Computed values

A-lanthanum sesquioxide, lithium incorporated on the lanthanum sublattice (LiLa) | r2SCAN with HSE06 band edges (remark: r2SCAN misplaces the host's 4f levels; the host's gap may be too narrow; the carriers probably lie mostly on the host's atoms) | ε(0/−2) − Ev: 1.36 eV | Ec − ε(0/−2): 3.92 eV
amorphous InGaZnO₄ surface model (OH coverage = 6.9 nm⁻²), band of the antisymmetric deformation of CH3 bonded to Si (4 modes per cell) at the reacting site before the step O-H* + O-SiMe2(NMe2)* → (O)2SiMe2* + HNMe2 (earlier: SiMe2(NMe2)2 binds at O-H and loses NMe2 as HNMe2), slab model with a cell area of 1.2 nm² | GGA-PBEsol (remark: not checked against measurements; one small patch, and a learned potential made the glass; rough, from few k-points) | in-plane infrared intensity Ix + Iy per cell: 26 km/mol
clean Si(001)-(2×1) surface, band of the Si-H stretch of SiH bonded to three Si (one mode per cell) at the reacting site after the step GeH3CH3(g) → GeH2CH3* + H* (at the two atoms of one dimer (bare Si and bare Si)), slab model with a cell area of 2.4 nm² | GGA-PBEsol (remark: the product may have lower forms) | average length of the bonds undergoing the stretching vibration: 1.508 Å
amorphous indium-zinc oxide (5:1 In:Zn), O atom (bonded to 3 In and 1 Zn; to 4 In without the defect; 2.80 Å from the defect) at an O vacancy holding one H (charge +1; as H on metal; the missing O was bonded to 1 In and 2 Zn; nearest metals Zn at 1.8 Å, Zn at 1.9 Å, In at 2.0 Å, In at 3.2 Å and In at 3.7 Å) | HSE06 on r2SCAN geometries (remark: such values missed their lab check; a learned potential made the glass) | C_Q (e²qQ/h) of ¹⁷O: -2.82 MHz
zinc-blende GeSi (space group F-43m), interstitial Au, ordered model, charge +1, no free-carrier scattering | r2SCAN + T-matrix and Boltzmann transport (remark: this method missed its lab check on dopants that give free carriers; may not be converged in the phonon mesh; rough, as it's largely extrapolated to long waves; the real, disordered material conducts heat much less well; rough, as an atom is too loosely held to be harmonic) | lattice part of the thermal conductivity at room temperature with 1 × 10²¹ defects per cm³: 8.69 W/(m K)
amorphous In-Ga oxide (In:Ga = 1:5), O atom (bonded to 1 In and 2 Ga; 3.20 Å from the defect) at an O vacancy (charge +2; the missing O was bonded to 1 In and 2 Ga; nearest metals Ga at 1.7 Å, Ga at 2.3 Å, In at 2.5 Å, Ga at 3.0 Å and Ga at 3.2 Å) | LAK on r2SCAN geometries (remark: such values missed their lab check; a learned potential made the glass) | C_Q (e²qQ/h) of ¹⁷O: 3.89 MHz
monoclinic hafnium(IV) oxide, nitrogen–tantalum defect pair (NO–TaHf), at the O site with 3 Hf neighbors (average distance 2.08 Å), spin moment 0 μB in the +2 charge state and 1 μB in the +1 charge state | HISS (remark: one charge is never the lowest (negative U); a lower electronic state was found; such values missed their lab check) | structural relaxation energy of the q = +2 state from the atomic positions of the q = +1 state: 2.52 eV | structural relaxation energy of the q = +1 state from the atomic positions of the q = +2 state: 3.89 eV
SiH₄(a) → SiH₃(a) + H(a) on Si-terminated NiSi₂(111) predosed to a coverage of 9.5 Cl atoms/nm², periodic surface cell of 1.15 square nanometres | optB88-vdW//rev-vdW-DF2 (remark: the same calculation in rev-vdW-DF2 missed its lab check on clean surfaces' barriers; the surface itself rearranges; the layer rearranges into a higher form than its reference, and a lower one may exist) | transition-state energy relative to the adsorbed reactant: 1.62 eV | transition-state energy relative to the separately adsorbed products: 1.09 eV | transition-state energy referenced to the vapour-phase reactant: 1.37 eV | ΔEa,app (covered − clean), with gas-phase reference states: 0.74 eV
reaction Ir(CH2CHCHCH2)(Cp)* → Ir(CH2CHCCH2)(Cp)* + H* on Ir(111) precovered with 1.9 (Cp) per nm², periodic surface cell of 1.61 square nanometres | rev-vdW-DF2 (remark: this method missed its lab check on clean surfaces' barriers; the layer has a lower arrangement that the search missed) | transition-state energy relative to the adsorbed reactant: 0.31 eV
bare β-Si3N4(0001), C atom (in C11H22HfN3; bonded to 2 C and Hf, and to Si of the surface) of reacted HfCp(NMe2)3 (split into C11H22HfN3 (on N and Si) and H (on N)), coverage 0.67 per nm² | PBEsol ΔSCF on r2SCAN+rVV10 geometries (remark: its lab check passed, but had no case like this; the surface is metastable, as it has a lower form; other products may be lower) | EB(C 1s) (adsorbate-free surface E_vac = 0, calibrated to one experimental line): 289.83 eV
amorphous In-Zn oxide (In:Zn = 2:1), O atom (bonded to 3 In and 1 Zn at 2.07 to 2.32 Å), defect-free, quenched sample 7 | LAK on r2SCAN geometries (remark: such values missed their lab check; a learned potential made the glass) | C_Q (e²qQ/h) of ¹⁷O: -3.65 MHz
wurtzite AlN with Zn on 16.7% of the cation sites and Si on 16.7% of the cation sites, (0001) film at -1% biaxial strain, one quasi-random Al32Zn8Si8N48 cell, uniform polarization reversal through the layered hexagonal structure | r2SCAN+rVV10 (remark: this method missed its lab check; real films switch at far lower fields) | intrinsic switching field from the maximum slope of the energy path, forward: 47.8 MV/cm | theoretical intrinsic coercivity from the steepest slope of the polarization-reversal path, backward: 48.7 MV/cm
the aqueous cleavage of the Si-N bond of SiF3-NHCH3 (a cluster model of SiCN) by HF with H3O⁺, 3 further explicit waters, etchant at 1 mol/L, its parts already together, an alternative to the lowest path found, associative path | PBE0-D3(BJ)/SMD//B3LYP-D4 (remark: this method missed its lab check; ωB97M-V's Si-N barriers are far below those from measured etch rates) | Gibbs free energy of activation ΔG‡ at 25 °C for the greatest climb from the reactants or any previously reached minimum: 75.1 kJ/mol
gas-phase dissociative electron attachment e⁻ + Te(NH2)(NHtBu) → Te(NHtBu) + NH2⁻ | B2GP-PLYP-D3(BJ)//ωB97X-D3(BJ) (remark: not checked against measurements) | thermochemical threshold at 0 K: 1.54 eV
Zn₄SeS₃ (space group P4̄3m, No. 215), fluorine incorporated on the sulfur sublattice (FS), ordered alloy, under the most favorable growth conditions for the defect, Δμ_F = -3.9 eV and Δμ_S = -1.97 eV relative to the elemental phases | r2SCAN with HSE06 band edges (remark: not checked against measurements) | formation energy at the VBM for charge state +1: -0.59 eV | formation energy at the VBM for charge state -1: 3.84 eV | formation energy (EF = Eg/2): 0.92 eV
thermal ALD of RhAl on Al/Rh-terminated RhAl(110) from [RhCl(CO)2]2, then AlH3(N(CH3)3), doses: 10 Pa for 2 s then 100 Pa for 10 s, with 5 s purges | a mean-field microkinetic model on optB88-vdW//rev-vdW-DF2 (worse than guessing on published processes) (remark: this model missed its lab check; growth from the precursor alone may be false; the model has no sink for the precursor's carbon, so any that stays limits growth; unlimited, CVD-like growth from an endless supply of gas, off the film's composition, with solid C favoured; the amount may depend on the film's assumed reach; the co-reactant alone keeps depositing its own metal) | net growth per cycle of rhodium at a deposition temperature of 400 °C: 140 atoms/nm²
amorphous Ga-Zn oxide (Ga:Zn = 2:1), Ga atom (bonded to 4 O; 2.79 Å from the defect) at interstitial H (charge +1; as a hydroxyl; nearest metals Zn at 2.4 Å, Ga at 2.4 Å, Ga at 2.6 Å, Zn at 2.6 Å and Ga at 2.8 Å) | HSE06 on r2SCAN geometries (remark: such values missed their lab check; a learned potential made the glass; includes a lasting rearrangement of the glass) | ⁷¹Ga QCC (C_Q): 18.3 MHz
wurtzite gallium mononitride, nickel incorporated on the gallium sublattice (NiGa), defect charge -1, spin moment 2 μB, concentration 1·10²⁰ cm⁻³, neglecting scattering by free electrons and holes | r2SCAN + T-matrix and Boltzmann transport (remark: this method missed its lab check on dopants that give free carriers; the defect's scattering is probably a little low; leaves out scattering by the defect's spin or reorientation) | mode-averaged phonon-defect scattering rate at ν = 1 THz: 0.19 ns⁻¹ | mode-averaged phonon-defect scattering rate at ν = 1.5 THz: 1.0 ns⁻¹ | mode-averaged phonon-defect scattering rate at ν = 2 THz: 4.0 ns⁻¹ | mode-averaged phonon-defect scattering rate at ν = 3 THz: 35 ns⁻¹ | mode-averaged phonon-defect scattering rate at ν = 4 THz: 51 ns⁻¹ | mode-averaged phonon-defect scattering rate at ν = 6 THz: 31 ns⁻¹
overall reaction Mo(CH₂CHCHCH₂)₃ (g) + 3H₂ (g) → Mo (s) + 6C₂H₄ (g) | CCSD(T) with measured sublimation enthalpies | reaction enthalpy at 298 K: -0.50 eV
HfSiO4 (space group I41/amd), La on Hf's site next to La on Hf's site, charge -1, spin 1/2, about C2h symmetry, nucleus: La with 8 O at 2.27 to 2.50 Å, part of the defect, 2.33 Å from the atom with the most spin, mean of 2 alike | PBEsol on HSE06 geometries (remark: the isotropic part lacks core polarization) | isotropic HFCC for lanthanum-139: -23.1 MHz | ¹³⁹La dipolar hyperfine term A_dip (A∥ = A_iso + 2A_dip): 46.7 MHz
dried amorphous SiO2, with strained, exposed Si and 1.4 free OH per nm², reaction O-H* + Si2Cl6 → O-Si(SiCl3)Cl2* + HCl (first ligand exchange; SiCl3 = trichlorosilyl), 1.45 nm² cell | RPBE//r2SCAN+rVV10 (remark: r2SCAN+rVV10 missed its lab check on barriers; one patch of a glass that a learned potential made) | TS energy relative to isolated reactants: 1.57 eV | E(TS) − E(adsorbed products): 0.62 eV
wurtzite ZnO (space group P63mc), Ag on Zn's site next to a vacancy of Zn, net spin 0 μB at charge -1 and 1 μB at charge -2 | DD-r2SCAN (remark: a lower electronic state was found; such values missed their lab check) | structural relaxation energy of the q = -1 state from the atomic positions of the q = -2 state: 0.64 eV | HR factor, q = -1, starting at the q = -2 geometry: 18 | accepting-mode phonon energy ħΩ for charge state -1, along the -1/-2 configuration coordinate: 28 meV | structural relaxation energy of the q = -2 state from the atomic positions of the q = -1 state: 0.70 eV | HR factor, q = -2, starting at the q = -1 geometry: 21 | accepting-mode phonon energy ħΩ for charge state -2, along the -1/-2 configuration coordinate: 27 meV
amorphous Hf2Si2O5N2, reaction Hf-O + HCl → Hf-Cl + H-O of one molecule with one Hf-O bond, at one 2.02 Å bond picked for a low transition state, with the attacked Hf bonded to 3 O and 2 N, and the leaving O to 1 Si and 1 Hf at an angle of 104° to the bond | rev-vdW-DF2 on r2SCAN+rVV10 geometries (remark: the same calculation in r2SCAN+rVV10 missed its lab check on reaction energies; a learned potential made the glass; the search is unsure in glasses with a metal; the attacked bond doesn't fully break) | ΔrE relative to the infinitely separated molecule and glass, negative if exoergic: 0.17 eV
polar orthorhombic (Pca21) HfO₂ with Mg on 6.25% of the cation sites and compensating vacancies on 3.12% of the O sites, epitaxially strained to the (111) plane of the polar phase at -2% biaxial strain, in its own lowest-energy orientation, single Hf₃₀Mg₂O₆₂ SQS | r2SCAN+rVV10 (remark: not checked against measurements) | shortest axis of the pseudocubic unit cell: 4.994 Å | median of the three pseudocubic lattice parameters: 5.019 Å | longest pseudocubic lattice constant: 5.172 Å